First-principles data

When Ti6K2O13 (C2/m) is measured, the band gap is 3.5 eV (powder). At the mTASK level, jeppeite (Ti$_6$K$_2$O$_{13}$) (based on the r2SCAN crystal structure) shows a calculated min. direct gap of 4.00 eV.